First-principles data

[r²SCAN+U] VCrGa2O6 (R3): mh (∥ ab) = 7.8 mₑ, effective mass of holes in the c direction = 5.7 mₑ
[r2SCAN meta-GGA] SrP3N6H (P21/c): hole effective mass along a direction 19° from [101] = 3.0 mₑ, b-axis hole effective mass = 5.0 mₑ, hole effective mass along a direction 28° from [10−1] = 16 mₑ
[r²SCAN+rVV10] PdSO3 (C2/m): a-axis hole effective mass = 0.84 mₑ, b-axis hole effective mass = 5.9 mₑ
[r²SCAN+rVV10] Pu2BiTl3S6 (C2/m): mh at 5° to the (100) plane normal = 9.8 mₑ, b-axis hole effective mass = 34 mₑ, m* of holes at 5° from the c-axis = 40 mₑ